Computed values

Calculations on orthorhombic Li₂PbTiO₄ (Pmn2₁, No. 31) with DFT-r2SCAN yield an average QTAIM atomic volume of Li of 3.3 Å^3, an average QTAIM atomic volume of Pb of 23.2 Å^3, an average QTAIM atomic volume of Ti of 8.3 Å^3 and an average QTAIM atomic volume of O of 16.5 Å^3. Calculations on orthorhombic V₅Ir₂Pt₄ (Pbam, No. 55) with DFT-r2SCAN yield a computed E_gap of 0.00 eV.